1. CuAlSe2 (space group No. 84): MS1 theoretical widest band gap in the vicinity of the Fermi level 2.743 eV, theoretical E_LUMO − E_HOMO 2.743 eV [expt.: CuAlSe2 (I-42d): band gap = 2.67 eV (direct)]